* Sb$_4$S$_2$SeTe$_3$ in P1, bromine at the selenium position, 1 of 4 replaced: r2SCAN+D3(BJ) (remark: doubtful) substitution energy E$_{sub}$ -0.35 eV
* BaTiNiAs$_2$ in I$\bar{4}$m2, neutral nickel-on-titanium antisite, 25-atom host supercell, chemical potentials taken from the elemental phases: GGA-PBEsol (remark: doubtful) E$_{form}$ 1.76 eV
* AgAl$_6$ (11$\bar{2}$0) surface in R$\bar{3}$m, d$_{slab}$ = 5.7 Å: r2SCAN+D3(BJ)-ATM (remark: doubtful) DOS within ~0.2 eV of E$_F$ 0.430 states/eV per atom
* Pd$_2$CoNi$_3$Sn$_8$ in P1: HSE average volume per atom 18.5 Å3/atom
* YPd3Au4 in I4/mmm, (100) surface, 4.1 Å film: r²SCAN work function φ 4.62 eV
* TaW$_2$MoS$_8$ in P1, neutral sulfur vacancy (site 6 of 8), 24-atom host supercell, chemical potentials taken from the elemental phases: r2SCAN+SOC (remark: doubtful: it includes the strain energy of another functional's geometry) E$_{form}$ 2.86 eV
* Mg$_2$AlBiO$_6$ in R3, neutral oxygen vacancy (site 2 of 2), cell size N$_{atoms}$ = 40: HISS computed energy gap between occupied and unoccupied states 2.623 eV
* Sc$_3$Ru$_2$IrAl$_3$ in P$\bar{6}$2m: GGA-PBEsol (remark: without LO-TO splitting) highest-frequency Γ mode without LO–TO splitting 361 1/cm